Simulation summary

formula; symmetry; theory; result
triclinic NaBr7; P-1; r²SCAN+rVV10; volume 31.7 Å³/atom
K2UHfN4; P2/m; DFT-r2SCAN; "electron density of states mass 3.4 m_e; effective density of conduction states at 300 K 1.6e+20 per cm³; distance to the next conduction band 0.43 eV; hole mass 1.1 m_e; hole density of states mass 1.4 m_e; effective density of valence states at 300 K 4.1e+19 per cm³"